Calculated properties

At the HSE06 on r2SCAN geometries level, an O atom (bonded to 1 In, 1 Ga and 1 Zn; 3.92 Å from the defect) at an O vacancy (charge 0; the missing O was bonded to 2 Ga and 1 Zn; nearest metals Ga at 1.4 Å, Zn at 1.4 Å, Ga at 2.1 Å, Zn at 3.5 Å and Zn at 3.6 Å) in InGaZnO4 quenched into the amorphous state at 3 K ps⁻¹ (remark: such values missed their lab check; a learned potential made the glass) shows a ¹⁷O QCC (C_Q) of 5.42 MHz.